- pristine (110) surface of rutile TiO$_{2}$, ordered monolayer of the alcohol C4H10O (R-OH → RO* + H*, R = butyl, H* on a surface anion): optB88-vdW on rev-vdW-DF2 geometries (remark: not checked against measurements; sensitive to the slab's thickness; a small difference, which magnifies errors; at one density or more, protons moved, so the layer isn't quite the equation's product) reaction energy per additional molecule as coverage goes from 2.61 to 3.49 nm⁻² (negative if favourable) -1.9 eV
- slab model of the monoclinic HfO$_{2}$ ($\bar{1}$11) surface (P21/c, free-standing, 6 cation layers), with 2 H2O taken up on each face, doped with 1 La for Hf and 1 interstitial H per 44 Å² cell, dopants in the second cation layer: r²SCAN on r²SCAN+rVV10 geometries (remark: not checked against measurements; sensitive to the arrangement of H) Δ(E$_{vac}$,near − E$_{vac}$,far) on doping (faces near to and far from the dopants) -0.25 eV
- Mo(110) with half a monolayer of O adsorbed at three-fold hollows in a (2×1) pattern, surface Mo atom (bonded to O and 10 Mo, and to N of the adsorbate; 0.9 Å below the adsorbate-free surface's top heavy atom; one of 2 alike) beside reacted Hf(NEtMe)4 (split into C9H24HfN3 (on Mo and O) and C3H8N (on Mo)), adsorbed at an areal density of 0.55/nm²: r²SCAN+rVV10 (remark: other products may be lower) bonded Mo–O distance 2.18 Å, smallest bond length d(Mo–Mo) 2.56 Å, largest bond length d(Mo–Mo) 3.35 Å, bond length between surface Mo and adsorbate N 2.44 Å
- luzonite Ga$_{0.75}$Al$_{0.25}$As (#215), Li$_{Al}$, ordered alloy, elemental reference states for all atomic chemical potentials: hybrid DFT (HSE06) (remark: not converged with the cell's size; not checked against measurements) formation energy at the VBM for charge state -1 2.66 eV
- rhombohedral bismuth(III) selenide (#166), I$_{Se}$, at the 6c position, 3 × Bi at ⟨d⟩ = 2.85 Å: DD-RSH-CAM r$_{min}$(I–Bi), charge state q = +1 3.18 Å, magnitude of the I displacement from its lattice site for defect charge +1 0.22 Å
- interstitial oxygen close to the interface between Al$_{2}$O$_{3}$ and GaN(0001), 5.4 Å into the GaN from interface 2, the N face, (000-1), of GaN against Al2O3, bonded to 4 Ga at charge +2, bonded to 2 Ga + 1 N at charge 0: hybrid DFT (HSE06) (remark: one site in one model) spin-only total magnetic moment of the supercell, charge state 0 0.00 μB, shortest bond length of the O atom, to N, charge state 0 1.433 Å, IAO partial charge on O (charge state 0) -0.52 e
- antipolar orthorhombic (Pbca) ZrO2 with Y on 9.38% of the cation sites and V on 9.38% of the cation sites, stress-free, one quasi-random Zr26Y3V3O64 cell: DFT (r2SCAN) (remark: not checked against measurements; the polar phase is strongly distorted) relative energy (polar Pca2_1 phase = 0) 37.0 meV per formula unit
- Ge vacancy near the HfO$_{2}$/Ge(001) interface, in Ge, 3.2 Å from interface 1 (upper Ge(001) face in contact with HfO$_{2}$), site coordinated by 4 Ge: TASK (remark: one site in one model; includes a wider rearrangement of the stack; not converged with the cell's size; an unsure charge correction; the same calculation in HSE06 missed its lab check) +1/-1 CTL with respect to the VBM of Ge 0.62 eV